Computed values

formula; space group; functional; remark; formation energy [eV/atom]
Co₆Sn₅Al intermetallic; Cmmm, No. 65; HSE; doubtful: it includes the strain energy of another functional's geometry; 0.09
Ru₅CoNi₂ intermetallic; I4/mmm, No. 139; MS2; doubtful: it includes the strain energy of another functional's geometry; 0.16